1. GaIn$_{2}$Y$_{2}$N$_{5}$ [R$\bar{3}$m, #166], -0.75% biaxial strain in the (10-10) plane: r2SCAN+SOC energy relative to the unstrained cell 1.281 meV/atom, mean in-plane stress, positive in tension -2.221 GPa
2. Mg$_{2}$OS [Pmmn, #59], +1.6% biaxial strain in the (001) plane, other dimensions held: r2SCAN+D3(BJ) energy relative to the unstrained cell 5.266 meV/atom, mean in-plane stress, positive in tension 3.936 GPa